Within PBEsol+U, orthorhombic MgZnV₂O₆ (space group #38) (spiral magnetic structure, 120° turn angle) is found to have a magnetic moment per atom of 0.00 μB per atom. Within PBEsol, hexagonal Cr₄VN₃ (space group #194) is found to have a magnetic moment per atom of 0.45 μB per atom.